Task: estimate the DFT-r2SCAN result for Sc5HfAl3 (#193).
Answer: DOS(EF) (with SOC) 0.89 per eV per atom and spin-orbit-corrected cohesive energy E_coh 4.45 eV/atom

Task: estimate the r2SCAN+U result for BaCoCr2O8 (#12).
Answer: linear pressure coefficient of Eg -41.8 meV/GPa, theoretical band-gap deformation potential dE_g/d ln V 2.74 eV, theoretical volume deformation potential of the minimum direct band gap 2.07 eV, relative change in magnetic moment per unit volumetric strain, (dM/M)/(dV/V) -0.08 and bulk modulus 65.7 GPa

Q: What does DFT-r2SCAN give for W2Ru5ZnB2 (#127)?
A: The avg. Bader charge (W) is 0.93 e, the avg. Bader charge (Ru) is -0.38 e, the avg. Bader charge (Zn) is 0.27 e and the avg. Bader charge (B) is -0.13 e.

Q: What does r2SCAN+U give for ZnNiFeF6 (P42nm)?
A: The 3d-projected electron count per Zn site in the occupied bands is 10, the occupied Zn 3d band center relative to the valence band maximum is -5.44 eV, the 3d-projected electron count per Ni site in the occupied bands is 8.1, the occupied Ni 3d band center relative to the valence band maximum is -3.88 eV, the 3d-projected electron count per Fe site in the occupied bands is 6.1 and the occupied Fe 3d band center relative to the valence band maximum is -3.26 eV.

Q: What does DFT-r2SCAN give for Zr6AgTe2 (#189)?
A: The imaginary part of the interband dielectric function at 0.5 eV is 60, the imaginary part of the interband dielectric function at 0.75 eV is 45, the imaginary part of the interband dielectric function at 1 eV is 45, the imaginary part of the interband dielectric function at 1.25 eV is 35, the imaginary part of the interband dielectric function at 1.5 eV is 27 and the imaginary part of the interband dielectric function at 2 eV is 21.

Q: What does DFT-r2SCAN give for Ba3Ag2In4 (#12)?
A: The second-order elastic constant C11 is 54.7 GPa, the second-order elastic constant C12 is 26.1 GPa, the second-order elastic constant C13 is 13.2 GPa, the second-order elastic constant C22 is 63.7 GPa, the second-order elastic constant C23 is 23.9 GPa and the second-order elastic constant C33 is 59.6 GPa.

Q: What does DFT-HSE06 give for MnICl (#11)?
A: The theoretical Eg is 3.64 eV.

Task: estimate the DFT-r2SCAN result for Ba2Cu2CoO2S2 (#139).
Answer: spacing between the uppermost valence band and the next one of like spin 0.01 eV

Task: estimate the DFT-r2SCAN result for La2Au12Si7 (#147).
Answer: electronic DOS at the Fermi energy 0.27 per eV per atom

Q: What does DFT-r2SCAN give for MnZn2Ga (#123)?
A: The 3d-projected electron count per Mn site in the occupied bands is 5.9, the occupied Mn 3d band center relative to the Fermi level is -2.74 eV, the 3d-projected electron count per Zn site in the occupied bands is 9.9, the occupied Zn 3d band center relative to the Fermi level is -7.87 eV, the 4s-projected electron count per Ga site in the occupied bands is 1.5 and the occupied Ga 4s band center relative to the Fermi level is -7.17 eV.

Task: estimate the DFT-r2SCAN result for BaAuSn4 (Cmcm).
Answer: partial DOS of Ba 5d states at EF per eV and Ba atom 0.33, partial DOS of Au 5d states at EF per eV and Au atom 0.094, partial DOS of Sn 5s states at EF per eV and Sn atom 0.069 and partial DOS of Sn 5p states at EF per eV and Sn atom 0.50

Task: estimate the DFT-r2SCAN result for chalcopyrite-type NaPN2.
Answer: electron effective mass 0.90 m₀